Simulation summary

## Ca-La-Cu compound CaLaCu<sub>4</sub> (space group No. 71)
DFT (r2SCAN) results
bulk modulus: 65 GPa

## MnNi6As (space group P4/mmm)
DFT (r2SCAN) results
bulk modulus: 190 GPa